With r2SCAN+rVV10, we obtain for the (0001) trigonal intermetallic RbBaSrPt surface (space group P3m1, no. 156) a surface energy of 0.22 J/m2.
Calculations on Ce3InN (space group Pm-3m) (no spin) with PBE yield a computed band gap of 0.00 eV.